[GGA-PBEsol] AgCuS (space group Pnma): formation energy = -0.12 eV/atom
[GGA-PBE] Ga5Co2Tb3Si4 (space group Immm): formation energy = -0.52 eV/atom
[LDA] Mg3Pd2Zn (space group Cmmm) (remark: doubtful: it includes the strain energy of another functional's geometry): formation energy = -0.52 eV/atom
[r²SCAN] Pd2SnSeS2 (space group C2/m): formation energy = -0.40 eV/atom
[GGA-PBEsol] Ca4Zr3O10 (space group I4/mmm): formation energy = -3.21 eV/atom
[PET-OMat-S (machine-learned potential)] TiAgAl (space group P63/mmc): formation energy = -0.18 eV/atom
[N12] Sn3Ca4O10 (space group I4/mmm): formation energy = -2.18 eV/atom
[rev-vdW-DF2] SnCdSeTe (space group P21/m): formation energy = -0.36 eV/atom